When V at the coincidence interface of Cu(111) with bcc Ta(110) (area per solute 0.78 nm², surface cell ratio 14:10, relative rotation 10.2°, residual Ta strain 3.1% / -2.7%) is calculated with RPBE (remark: the same calculation in r2SCAN missed its lab check; an idealized interface, with no sites tried inside the Ta; the conductor would break within itself first), the Δ(2γ_int) per solute atom in the Rice-Wang model, solute on the Cu fracture surface (negative = embrittling) is 0.47 eV.

When an O atom (bonded to 1 In, 1 Ga and 2 Zn at 1.96 to 2.18 Å) in non-crystalline In–Ga–Zn oxide with [In]:[Ga]:[Zn] = 2:1:2 (quenched sample no. 5, free of defects) is calculated with LAK on r2SCAN geometries (remark: such values missed their lab check; a learned potential made the glass), the ¹⁷O quadrupolar coupling constant C_Q is -1.72 MHz.

We ran CCSD(T)//ωB97X-D3(BJ) on the gas-phase dissociation Ru(MeCp)(NH2) → Ru(MeCp) + NH2 (remark: not checked against measurements; some of this molecule's thresholds have a large triples correction) and found that its bond cleavage energy at 0 K is 4.16 eV.

We ran DD-PBE0 on HSE06 geometries on Al on Hf's site next to S on O's site in monoclinic HfO2 (P21/c) (charge 0, spin 1/2, on the O site with 3 Hf at a mean 2.08 Å, about C1 symmetry, nucleus: Hf with 7 O at 2.04 to 2.27 Å, 3.53 Å from the atom with the most spin) (remark: this charge is never the stable one; the isotropic part lacks core polarization) and found that its ¹⁷⁷Hf Fermi contact hyperfine interaction is -8.71 MHz and its ¹⁷⁷Hf anisotropic hyperfine parameter b (A∥ = a + 2b) is 0.43 MHz.

We ran ωB97M-V//ωB97X-D3(BJ) on gaseous MnCp(CO)2(PF3) (name: dicarbonyl(cyclopentadienyl)(trifluorophosphine)manganese) and found that its contribution of manganese 3d atomic orbitals to the molecular orbital that loses an electron on vertical ionization is 69 %, its contribution of carbon 2p atomic orbitals to the molecular orbital that loses an electron on vertical ionization is 16 %, its contribution of oxygen 2p atomic orbitals to the molecular orbital that loses an electron on vertical ionization is 12 % and its √⟨r²⟩ of the orbital emptied upon vertical ionization is 1.5 Å.

When the reaction Co(CH2CHCH2)(CO)3* → Co(CH2CHCH2)(CO)2* + CO* on Co(0001) is calculated with r2SCAN+rVV10//rev-vdW-DF2 (remark: the same calculation in rev-vdW-DF2 missed its lab check; a ligand is bound by another atom than usual; its magnetic state may differ from rev-vdW-DF2's; it probably has a faster way to split; the saddle is mainly another motion than the bond's breaking), the energy barrier for the surface reaction from the adsorbed initial state is 0.26 eV.

We ran RPBE//r2SCAN+rVV10 on the reaction Ga-O-H* + Ti(OMe)4 → Ga-O-Ti(OMe)3* + MeOH (next cycle's ligand exchange; following O-H* + GaMe3 → O-GaMe2* + CH4 and then O-GaMe2* + H2O → O-GaMe(OH)* + CH4 and then O-GaMe(OH)* + H2O → O-Ga(OH)2* + CH4; the grafted Ga is bonded to one O and one OH of the surface) on (101) face of α-cristobalite (SiO2) bearing 4.9 single silanols (≡Si–OH) per square nanometre (slab area 1.63 nm² per cell) (remark: r2SCAN+rVV10 missed its lab check on barriers; other bonds change too; the reference surface relaxed to a lower form; the starting fragment isn't quite the equation's) and found that its activation energy from the adsorbed state is 0.31 eV and its largest energy rise from any state to any later state along the reaction coordinate, including product desorption is 0.42 eV.

When a shorted capacitor of polar (Pca21) Hf0.5Zr0.5O2 (111) between Pt(111) electrodes (6 cation planes thick, ordered alloy, fcc Pt strained to fit the film, abrupt single-domain model, polarization counted from cubic fluorite, with 1/2 O added and 1/2 H added for each outermost cation at its top interface, polarized toward the top interface, at the interface that the polarization points toward) is calculated with r2SCAN+rVV10 (remark: not checked against measurements; an electrode reconstructed; the film reconstructed here), the areal density of Zr(film)–Pt(electrode) contacts is 4.4 per nm², the length of the shortest contact between zirconium in the film and platinum in the electrode is 3.52 Å and the mean contact distance between the film's zirconium and the electrode's platinum atoms is 3.53 Å.